Calculations on ordered In0.75Ga0.25Sb (Amm2) with HSE06 yield a directional harmonic mean hole mass ⟨1/mh*⟩⁻¹ of 0.068 m0.
With r²SCAN+D4, we obtain for MgCd2Zn2S5 (Cm) a directional harmonic mean hole mass ⟨1/mh*⟩⁻¹ of 0.501 m0.
Calculations on Cs2CoSe2F (P-3m1) with r2SCAN (remark: doubtful) yield a directional harmonic mean hole mass ⟨1/mh*⟩⁻¹ of 1.366 m0.
Calculations on ordered Mg0.5Zn0.5Se (Cmmm) with TASK yield a directional harmonic mean hole mass ⟨1/mh*⟩⁻¹ of 0.767 m0.
Calculations on BaSr3SeTe3 (Amm2) with r2SCAN yield a directional harmonic mean hole mass ⟨1/mh*⟩⁻¹ of 0.424 m0, a Hill shear modulus of 22.36 GPa, an E_VRH of 55.48 GPa, a mixing energy relative to Ba4SeTe3 and Sr4SeTe3 in the Cmmm structure of 5.893 meV/atom, an isotropic Poisson ratio (VRH) of 0.241 and a longitudinal wave velocity of the polycrystalline aggregate of 3.707 km/s.
With r2SCAN, we obtain for FrAlPo2 (C2/c) a directional harmonic mean hole mass ⟨1/mh*⟩⁻¹ of 0.806 m0.
Calculations on Sc2AlInN4 (Pm) with GAM yield a directional harmonic mean hole mass ⟨1/mh*⟩⁻¹ of 2.391 m0, a Hill shear modulus of 58.23 GPa, an E_VRH of 152.7 GPa, a highest zone-center phonon frequency of the computed cell of 637.6 cm⁻¹, an isotropic Poisson ratio (VRH) of 0.311 and a longitudinal wave velocity of the polycrystalline aggregate of 7.067 km/s.
Calculations on hafnium disulphide (HfS2) (R-3m) with rVV10 yield a directional harmonic mean hole mass ⟨1/mh*⟩⁻¹ of 0.752 m0.
With r2SCAN, we obtain for Fe3In2Si3 (P-1) (remark: doubtful: the gap is so narrow that the bands may be inverted) a directional harmonic mean hole mass ⟨1/mh*⟩⁻¹ of 0.604 m0.
Calculations on Pb2CdSTe2 (P-3m1) with MS1 yield a directional harmonic mean hole mass ⟨1/mh*⟩⁻¹ of 0.569 m0.
Calculations on In3Al2GaP6 (Cm) with vdW-DF-C09 yield a directional harmonic mean hole mass ⟨1/mh*⟩⁻¹ of 0.231 m0.
With rev-vdW-DF2, we obtain for scandium sesquisulfide (Sc2S3) (P-3m1) a directional harmonic mean hole mass ⟨1/mh*⟩⁻¹ of 0.838 m0.